DFT results

BaZn2Ga [Amm2] by r2SCAN → avg. Bader vol. (Ba) 29.2 Å³, avg. Bader vol. (Zn) 20.5 Å³, avg. Bader vol. (Ga) 25.1 Å³
Ba3ScIrO6 [R-3c] by r2SCAN → avg. Bader vol. (Ba) 22.5 Å³, avg. Bader vol. (Sc) 9.1 Å³, avg. Bader vol. (Ir) 13.2 Å³, avg. Bader vol. (O) 13.4 Å³
Pt5Ag2Zn [I4/mmm] by r2SCAN → avg. Bader vol. (Pt) 16.9 Å³, avg. Bader vol. (Ag) 14.8 Å³, avg. Bader vol. (Zn) 9.6 Å³
Cs6SrCl8 [R-3] by r2SCAN+rVV10 → avg. Bader vol. (Cs) 37.5 Å³, avg. Bader vol. (Sr) 18.5 Å³, avg. Bader vol. (Cl) 36.5 Å³
Rb3U3Ge2O13 [P-62c] by r2SCAN+U → avg. Bader vol. (Rb) 25.5 Å³, avg. Bader vol. (U) 15.7 Å³, avg. Bader vol. (Ge) 7.9 Å³, avg. Bader vol. (O) 16.6 Å³
Mg3Sn2O7 [Cmc21] by r2SCAN → avg. Bader vol. (Mg) 5.0 Å³, avg. Bader vol. (Sn) 9.7 Å³, avg. Bader vol. (O) 14.0 Å³
chromium monogermanide (CrGe) [P213] by r2SCAN → avg. Bader vol. (Cr) 11.8 Å³, avg. Bader vol. (Ge) 17.5 Å³
Pd4InSb12 [Im-3] by r2SCAN+rVV10 → avg. Bader vol. (Pd) 19.7 Å³, avg. Bader vol. (In) 27.1 Å³, avg. Bader vol. (Sb) 26.9 Å³
MnCuP [Pnma] by r2SCAN → avg. Bader vol. (Mn) 11.1 Å³, avg. Bader vol. (Cu) 11.4 Å³, avg. Bader vol. (P) 17.9 Å³
SrMg22Zn6 [Fm-3m] by r2SCAN → avg. Bader vol. (Sr) 20.2 Å³, avg. Bader vol. (Mg) 14.4 Å³, avg. Bader vol. (Zn) 51.3 Å³
CaCo4As2 [P42/mnm] by r2SCAN → avg. Bader vol. (Ca) 12.2 Å³, avg. Bader vol. (Co) 12.2 Å³, avg. Bader vol. (As) 19.6 Å³
V5SiC2 [I4/mcm] by r2SCAN → avg. Bader vol. (V) 9.5 Å³, avg. Bader vol. (Si) 17.3 Å³, avg. Bader vol. (C) 10.1 Å³
Ti5C3As2 [R-3m] by r2SCAN → avg. Bader vol. (Ti) 8.7 Å³, avg. Bader vol. (C) 13.4 Å³, avg. Bader vol. (As) 21.0 Å³
La6CN3F2 [C2/m] by r2SCAN → avg. Bader vol. (La) 21.7 Å³, avg. Bader vol. (C) 20.1 Å³, avg. Bader vol. (N) 16.1 Å³, avg. Bader vol. (F) 13.3 Å³
CoSn3(PO4)4 [Pm] by r2SCAN+U → avg. Bader vol. (Co) 10.4 Å³, avg. Bader vol. (Sn) 12.9 Å³, avg. Bader vol. (P) 2.8 Å³, avg. Bader vol. (O) 15.3 Å³
Zr6PdAu5 [C2/m] by r2SCAN → avg. Bader vol. (Zr) 15.0 Å³, avg. Bader vol. (Pd) 22.1 Å³, avg. Bader vol. (Au) 24.4 Å³
fluorite-type platinum dialuminide by r2SCAN → avg. Bader vol. (Pt) 37.6 Å³, avg. Bader vol. (Al) 6.9 Å³
K4PuO6 [R-3c] by r2SCAN → avg. Bader vol. (K) 20.1 Å³, avg. Bader vol. (Pu) 12.2 Å³, avg. Bader vol. (O) 17.3 Å³
Sc4Pd2AgZn [R-3m] by r2SCAN → avg. Bader vol. (Sc) 11.5 Å³, avg. Bader vol. (Pd) 27.4 Å³, avg. Bader vol. (Ag) 25.2 Å³, avg. Bader vol. (Zn) 22.1 Å³
SrCuBi [P63/mmc] by r2SCAN+rVV10 → avg. Bader vol. (Sr) 20.2 Å³, avg. Bader vol. (Cu) 21.1 Å³, avg. Bader vol. (Bi) 40.0 Å³
AgBi3S5 [C2/m] by r2SCAN → avg. Bader vol. (Ag) 20.1 Å³, avg. Bader vol. (Bi) 22.9 Å³, avg. Bader vol. (S) 27.3 Å³
Ba2Zn3F10 [C2/m] by r2SCAN → avg. Bader vol. (Ba) 22.9 Å³, avg. Bader vol. (Zn) 8.5 Å³, avg. Bader vol. (F) 13.3 Å³
MoCr10C3 [Fm-3m] by r2SCAN → avg. Bader vol. (Mo) 16.1 Å³, avg. Bader vol. (Cr) 10.9 Å³, avg. Bader vol. (C) 10.5 Å³
RbNpS2 [R-3m] by r2SCAN+rVV10 → avg. Bader vol. (Rb) 27.8 Å³, avg. Bader vol. (Np) 21.4 Å³, avg. Bader vol. (S) 32.7 Å³
Sc4Ni2RhGa [R-3m] by r2SCAN → avg. Bader vol. (Sc) 10.9 Å³, avg. Bader vol. (Ni) 20.4 Å³, avg. Bader vol. (Rh) 25.5 Å³, avg. Bader vol. (Ga) 23.5 Å³
UWC2 [Pnma] by r2SCAN → avg. Bader vol. (U) 16.0 Å³, avg. Bader vol. (W) 13.0 Å³, avg. Bader vol. (C) 10.9 Å³
SrHgCd2F8 [Pmmm] by r2SCAN → avg. Bader vol. (Sr) 15.7 Å³, avg. Bader vol. (Hg) 17.3 Å³, avg. Bader vol. (Cd) 14.0 Å³, avg. Bader vol. (F) 13.4 Å³
Pd4Sn3Si [Pm] by r2SCAN → avg. Bader vol. (Pd) 18.7 Å³, avg. Bader vol. (Sn) 19.3 Å³, avg. Bader vol. (Si) 14.3 Å³
CsLiPbF6 [P312] by r2SCAN → avg. Bader vol. (Cs) 37.3 Å³, avg. Bader vol. (Li) 3.0 Å³, avg. Bader vol. (Pb) 13.3 Å³, avg. Bader vol. (F) 17.2 Å³
Ca2VPt3Si4 [P-4m2] by r2SCAN → avg. Bader vol. (Ca) 12.9 Å³, avg. Bader vol. (V) 12.5 Å³, avg. Bader vol. (Pt) 26.2 Å³, avg. Bader vol. (Si) 14.6 Å³
CeNi4B [P6/mmm] by r2SCAN → avg. Bader vol. (Ce) 17.8 Å³, avg. Bader vol. (Ni) 12.2 Å³, avg. Bader vol. (B) 7.7 Å³
NbRuGe [Pnma] by r2SCAN → avg. Bader vol. (Nb) 14.3 Å³, avg. Bader vol. (Ru) 17.1 Å³, avg. Bader vol. (Ge) 15.1 Å³